CaRhF6 in R-3
functional: r2SCAN meta-GGA
maximum site-projected spin moment: 0.646 Bohr magnetons

MoSe4V in #187
functional: LDA+SOC
maximum site-projected spin moment: 0.585 Bohr magnetons
maximum absolute local orbital moment: 0.004 Bohr magnetons

MnO6Sr2Zr in #225
functional: MS-B86bl
remark: not the ground state
maximum site-projected spin moment: 2.734 Bohr magnetons

Ba2CoI6 in #12
functional: HSE06 hybrid DFT
maximum site-projected spin moment: 2.688 Bohr magnetons